Computed values

## Cu7Be6 (I4/mmm)
r²SCAN results
λ⟨ω²⟩ (r2SCAN, with any SOC correction): 451 meV²
ω$_{ln}$: 27.6 meV